{"formula": "Pt4CuSn", "sg": "C2/m", "xc": "DFT (r2SCAN)", "bare intraband plasma frequency ħω_p [eV]": 5.93, "minimum unscreened ħω_p over polarizations [eV]": 5.75, "plasmonic figure of merit −ε′/ε″ at 633 nm": 0.51, "solar energy absorption of an opaque layer [%]": 34, "visible light transmittance of a 10 nm film [%]": 29, "width of the hyperbolic region [eV]": 0.00}
{"formula": "MgMnSe₂", "sg": "Pna2₁, no. 33", "xc": "r2SCAN+rVV10", "magnitude of CQ(Mn) [MHz]": 0.534, "highest pure quadrupole resonance frequency of manganese [MHz]": 0.158}
{"formula": "Ti₄Ta₂NbMo₂", "sg": "P-1, no. 2", "xc": "DFT (r2SCAN)", "absorption cross section per particle volume (C_abs/V) for a small sphere immersed in water, 400 to 700 nm [μm²/μm³]": 13, "absorption cross section per particle volume (C_abs/V) for a small sphere immersed in water, 700 to 1350 nm [μm²/μm³]": 4.0}
{"formula": "IrHCl₄", "sg": "C2/c, no. 15", "case": "193Ir nuclear gamma resonance (NGR) spectrum", "xc": "r2SCAN+rVV10", "δIS (Ir, rel. to Ir metal) [mm/s]": -1.78}